Simulation summary

Sc4Co3 (R-3m) by SevenNet-0 (machine-learned potential) => bulk elastic modulus 83 GPa
WRhNi2 (P4/mmm) by r²SCAN => bulk elastic modulus 278 GPa
LuScO3 (R3m) by SevenNet-l3i5+D3(BJ) (machine-learned potential) => bulk elastic modulus 162 GPa
TlVN2 (Fd-3m) by SG4 => bulk elastic modulus 117 GPa
Ca3STe2 (P-3m1, no. 164) by SevenNet-0 (machine-learned potential) => bulk elastic modulus 42 GPa
K2FeO4 (Cmcm, no. 63) by PET-OMat-S (machine-learned potential) => bulk elastic modulus 26 GPa
C6H4INO (P21, no. 4) by rVV10 => bulk elastic modulus 13 GPa
In2Ga2S5Se (C2) by r²SCAN => bulk elastic modulus 85 GPa
CoAu2Sn2 (P3m1, no. 156) by PET-OMat-S (machine-learned potential) (remark: doubtful: it relaxed to a cell whose proportions differ from the given one's by over 8%) => bulk elastic modulus 69 GPa
MnRu2PtNi4 (P4/mmm, no. 123) by DFT-LDA => bulk elastic modulus 274 GPa
Ir2Ga2Sn (P-3m1) by r²SCAN => bulk elastic modulus 168 GPa
Ti5WPt4 (P4/mmm) by MACE-MPA-0 (machine-learned potential) => bulk elastic modulus 180 GPa
MnAuCoGe (F-43m, no. 216) by HSE (remark: doubtful: the cell is unstable against strain in DFT) => bulk elastic modulus 111 GPa
TlYbO2 (R-3m) by MACE-MPA-0 (machine-learned potential) (remark: doubtful: it relaxed to a cell whose proportions differ from the given one's by over 8%) => bulk elastic modulus 99 GPa
LuGe (Cmcm, no. 63) by GGA-PBEsol => bulk elastic modulus 92 GPa
CuHgInTe3 (Cm) by MACE-MPA-0 (machine-learned potential) => bulk elastic modulus 40 GPa
SrClI (C2/m, no. 12) by PBEsol+D3(BJ) => bulk elastic modulus 26 GPa
MnCoIn (I4mm, no. 107) by GGA-PBEsol => bulk elastic modulus 125 GPa
La2AgHg (Fm-3m, no. 225) by HSE => bulk elastic modulus 53 GPa
FeCoAl (I4mm, no. 107) by SevenNet-0 (machine-learned potential) (remark: doubtful: it relaxed to a cell whose proportions differ from the given one's by over 8%) => bulk elastic modulus 176 GPa
Be3HgS4 (P-43m), on the lattice of Be3HgSe4 by GGA-PBEsol => bulk elastic modulus 41 GPa
AuCu3-type LaPd3 by GGA-PBEsol (remark: doubtful: differences from other cells or methods may come from unequal k-meshes, smearings or other settings) => bulk elastic modulus 131 GPa
Ba2RuCoO6 (Fm-3m, no. 225) by SevenNet-0 (machine-learned potential) => bulk elastic modulus 103 GPa
Co4Ag (R-3m) by MACE-MPA-0 (machine-learned potential) => bulk elastic modulus 158 GPa
Cu2RhBr6 (R-3, no. 148), on the lattice of Cu2RhCl6 by rVV10 => bulk elastic modulus 62 GPa
NbRu5RhAl5 (I-4m2, no. 119) by r²SCAN => bulk elastic modulus 227 GPa
ordered Ba0.25Ca0.75MgBiH (I4mm, no. 107) by PET-OMAD-S (machine-learned potential) => bulk elastic modulus 36 GPa
MgAg2MoSe4 (I-4) by HSE (remark: not the ground state) => bulk elastic modulus 48 GPa
MnRh5Au2 (I4/mmm) by MACE-MPA-0 (machine-learned potential) (remark: not the ground state) => bulk elastic modulus 185 GPa
ordered LaCd0.5Zn0.5PO (P-4m2, no. 115), on the lattice of La2CdZnAs2O2 by GGA-PBEsol => bulk elastic modulus 62 GPa
ZrPdGa (P63/mmc, no. 194) by PET-OMat-S (machine-learned potential) => bulk elastic modulus 126 GPa
NiCu5 (Cmmm, no. 65), at 5 GPa by r²SCAN => bulk elastic modulus 199 GPa